YAgSb (space group #216), (311) slab | r2SCAN+rVV10 (remark: perhaps lowered by a distortion) | surface energy γ: 0.68 J/m²
CaLaMgTaO₆ (space group #4), (112̄) slab | DFT (r2SCAN) | surface energy γ: 1.44 J/m²
SrZrP2 (space group R-3m), (10-14) surface | DFT (r2SCAN) | surface energy γ: 0.62 J/m²
Ag2InAlO4 (space group P-3m1), (10-10) surface | DFT (r2SCAN) | surface energy γ: 0.58 J/m²
Hf₂Pd₃P₃ (space group #62), (201) slab | DFT (r2SCAN) | surface energy γ: 1.37 J/m²
Be2PbSiP4 (space group I-4), (213) surface | DFT (r2SCAN) (remark: may be polar) | surface energy γ: 0.88 J/m²
perovskite barium zirconium sulfide, (001) slab | r2SCAN+rVV10 | surface energy γ: 0.76 J/m²
Ti₆VO₁₂ (space group #148), (31̄2̄1) slab | DFT (r2SCAN) | surface energy γ: 1.13 J/m²